DFT results

Formula & Symmetry & Case & Theory & Remark & Result \\
\hline
AlN (aluminum nitride) & - & titanium-lithium pair (Ti$_{\mathrm{Al}}$–Li$_{\mathrm{Al}}$), charge -2, spin 1/2, about Cs symmetry, nucleus: N with 3 Al at 1.86 to 1.87 Å and 1 Ti at 2.16 Å, 2.16 Å from the atom with the most spin & DD-PBE0 on HSE06 geometries & - & isotropic ¹⁴N hyperfine coupling a -2.99 MHz; axial ¹⁴N hyperfine coupling b (A∥ = a + 2b) 1.03 MHz; quadrupole coupling eQVzz/h of ¹⁴N 0.19 MHz; net spin on the atom (in its Voronoi cell) 0.027 electrons \\
GaN (gallium nitride) & - & beryllium-aluminum pair (Be$_{\mathrm{Ga}}$–Al$_{\mathrm{Ga}}$), charge 0, spin 1/2, about Cs symmetry, nucleus: N with 1 Al at 1.89 Å and 2 Ga at 1.94 Å, with the most spin & HSE & - & isotropic ¹⁴N hyperfine coupling a 28.1 MHz; axial ¹⁴N hyperfine coupling b (A∥ = a + 2b) 36.5 MHz; quadrupole coupling eQVzz/h of ¹⁴N 4.86 MHz; field-gradient asymmetry η 0.24; net spin on the atom (in its Voronoi cell) 0.798 electrons; net s spin on the atom (in its PAW sphere) 0.020 electrons \\
BN (boron nitride) & F-43m, #216 & silicon-oxygen pair (Si$_{\mathrm{B}}$–O$_{\mathrm{N}}$), charge +1, spin 1/2, about Cs symmetry, nucleus: N with 4 B at 1.51 to 1.57 Å, 1.51 Å from the atom with the most spin, mean of 2 alike & DD-PBE0 on HSE06 geometries & this charge is never the stable one & isotropic ¹⁴N hyperfine coupling a 5.75 MHz; axial ¹⁴N hyperfine coupling b (A∥ = a + 2b) 1.75 MHz; quadrupole coupling eQVzz/h of ¹⁴N 0.29 MHz; net spin on the atom (in its Voronoi cell) 0.034 electrons \\